DFT results

At the SCAN+rVV10 level, the (100) surface of intermetallic Ir<sub>3</sub>RhAl<sub>4</sub> (I4/mmm) (10.6 Å thin film) (remark: doubtful) shows a N(E) within ~0.2 eV of E<sub>F</sub> of 0.292 states/eV per atom. At the HSE12s level, the (010) surface of intermetallic Sc<sub>3</sub>CoAg<sub>2</sub> (Cmmm) (13.7 Å thin film) shows a N(E) within ~0.2 eV of E<sub>F</sub> of 0.683 states/eV per atom.